Calculated properties

Compound & Symmetry & Functional & Compression modulus [GPa] \\
\hline
CuNi$_2$AgAl$_4$ & #123 & PET-OMat-S (machine-learned potential) & 133 \\
ScSbSe$_3$ & #160 & PBE+D3(BJ) & 40 \\